According to DFT-LDA, the Pd (111) surface (Fm3̄m) (film thickness 13.4 Å) (remark: doubtful: it includes the strain energy of another functional's geometry) has a surface energy per unit area of 1.9 J/m². As measured, Pd (fcc, Fm-3m) has a mean surface energy of 2.1 J/m².
At the optPBE-vdW level, K2MoCl4Br2 (C2/m) shows a magnetic moment per atom of 0.2 μ_B/atom.